Formula & Case & Theory & Remark & Energy of the initial state relative to the neutral dangling bond alone and HF in the gas [eV] \\
\hline
germanium dangling bond with two Ge neighbors and one O neighbor, near the interface between Ge(001) and HfO$_2$ & 0.4 Å into the Ge from interface 2, the lower (001) face of Ge against HfO2, total charge 0, reaction: among the atoms of Ge• + HF, a step that breaks Ge-O, O-Hf, O-Hf, O-Hf, Hf-O, Hf-O, Hf-O, O-Hf, O-Hf, O-Hf, O-H and Hf-F and forms Ge-F and Ge-H & r2SCAN & one path at one site in one model; the start was held apart, and is no minimum; may include a change elsewhere in the stack; the path dips below its start; not checked against measurements & -0.80 \\